First-principles data

crystal; symmetry; functional; net moment [μB per atom]
ZnBeGe2N4; Pc; DFT-r2SCAN; 0.00
tantalum oxide triiodide; P63/mcm; r2SCAN+rVV10; 0.00
cobalt monoaluminide; Imma; DFT-r2SCAN; 0.59
Cu4Si5O12; P-421c; DFT-r2SCAN; 0.00
V3C2; R-3c; DFT-r2SCAN; 0.00
2H-vanadium(IV) selenide; -; r2SCAN+D4; 0.00
Sc3B5Bi; P-6m2; DFT-r2SCAN; 0.00
YNb3O6; Cmc21; DFT-r2SCAN; 0.00
LaAcCoAlO6; P4/nmm; DFT-r2SCAN; 0.00
B2AsPS6; R3; r2SCAN+rVV10; 0.00
ThZr2N4; Pnma; DFT-r2SCAN; 0.00
Mg8(IO3)(SO4)7F; Cm; r2SCAN0; 0.00